{"compound": "tantalum", "space_group": "Im-3m", "system": "(111) equi-biaxial tensile straining with free Poisson relaxation perpendicular to the plane", "method": "r2SCAN", "remark": "past the first instability in r2SCAN", "Ta–Ta bond length (most elongated bond, biaxial strain ε = 20%) [Å]": 3.345, "Ta–Ta bond length (most elongated bond, biaxial strain ε = 22%) [Å]": 3.397, "Ta–Ta bond length (most elongated bond, biaxial strain ε = 24%) [Å]": 3.448, "Ta–Ta bond length (most elongated bond, biaxial strain ε = 26%) [Å]": 3.500, "Ta–Ta bond length (most elongated bond, biaxial strain ε = 28%) [Å]": 3.551, "Ta–Ta bond length (most elongated bond, biaxial strain ε = 30%) [Å]": 3.603}